DFT results

HSE06 hybrid DFT predicts that Cd on Ga's site next to O on P's site in zinc-blende GaP (F-43m) (charge -1, spin 1/2, about C3v symmetry, nucleus: P with 4 Ga at 2.36 to 2.40 Å, 2.4 Å from the atom with the most spin, mean of 6 alike) (remark: this charge is never the stable one; probably depends on the cell's size; the isotropic part lacks core polarization) has an isotropic ³¹P hyperfine coupling a of 55.8 MHz and an axial ³¹P hyperfine coupling b (A∥ = a + 2b) of 4.61 MHz.